Crystal  Space group  System  Theory  Remark  Isotropic ⁹¹Zr hyperfine coupling a [MHz]
monoclinic ZrO<sub>2</sub>  P2<sub>1</sub>/c, #14  defect pair of Zr-site Ca and O-site Cl, charge 0, spin 1/2, on the O site with 3 Zr at a mean 2.09 Å, about C1 symmetry, nucleus: Zr with 7 O at 2.05 to 2.25 Å, 4.5 Å from the atom with the most spin  PBEsol on HSE06 geometries  this charge is never the stable one; the isotropic part is numerically unsure by about 3 MHz; the isotropic part lacks core polarization  -6.94
HfZrO<sub>4</sub>  Pc, #7  defect pair of Hf-site Mg and Hf-site Si, polar orthorhombic phase, Hf and Zr in alternate (001) planes, charge -1, spin 1/2, about C1 symmetry, nucleus: Zr with 7 O at 2.10 to 2.22 Å, 2.15 Å from the atom with the most spin  DD-PBE0 on HSE06 geometries  this charge is never the stable one; the isotropic part is numerically unsure by about 3 MHz; the isotropic part lacks core polarization  8.38
ZrSiO4  I41/amd  Al on Si's site next to N on O's site, charge +3, spin 1/2, about C1 symmetry, nucleus: Zr with 8 O at 2.08 to 2.65 Å, 3.44 Å from the atom with the most spin  r2SCAN on HSE06 geometries  the isotropic part is numerically unsure by about 3 MHz; the isotropic part lacks core polarization; in a test radical the isotropic part was over 25% off the all-electron value  -3.58
AlN  -  defect pair of Al-site Sc and Al-site Zr, charge 0, spin 1/2, about C1 symmetry, nucleus: Zr with 4 N at 2.04 to 2.12 Å, part of the defect and with the most spin  DD-PBE0 on HSE06 geometries  hardly checked against measurements for such a metal; much of the isotropic part may be the PAW potential's error; the isotropic part is numerically unsure by about 3 MHz; the orbital term is left out, and may be large; the isotropic part lacks core polarization  -33.8
quartz (SiO<sub>2</sub>)  P3<sub>2</sub>21, #154  defect pair of O-site N and Si-site Zr, charge +2, spin 1/2, about C1 symmetry, nucleus: Zr with 6 O at 1.87 to 2.89 Å and 1 N at 2.17 Å, part of the defect, 2.17 Å from the atom with the most spin  PBEsol on HSE06 geometries  the isotropic part is numerically unsure by about 3 MHz; the isotropic part lacks core polarization  14.2
monoclinic HfO<sub>2</sub>  P2<sub>1</sub>/c, #14  defect pair of Hf-site W and Hf-site Zr, charge 0, spin 1, about C1 symmetry, nucleus: Zr with 7 O at 2.04 to 2.27 Å, part of the defect, 3.91 Å from the atom with the most spin  DD-PBE0 on HSE06 geometries  hardly checked against measurements for such a metal; the isotropic part is numerically unsure by about 3 MHz; the isotropic part lacks core polarization  1.04
hexagonal La<sub>2</sub>O<sub>3</sub>  -  defect pair of La-site Al and La-site Zr, charge 0, spin 1/2, about Cs symmetry, nucleus: Zr with 5 O at 2.05 to 2.34 Å and 1 Al at 3.12 Å, part of the defect and with the most spin  PBEsol on HSE06 geometries  hardly checked against measurements for such a metal; this charge is never the stable one; much of the isotropic part may be the PAW potential's error; the isotropic part is numerically unsure by about 3 MHz; the orbital term is left out, and may be large; the isotropic part lacks core polarization  -137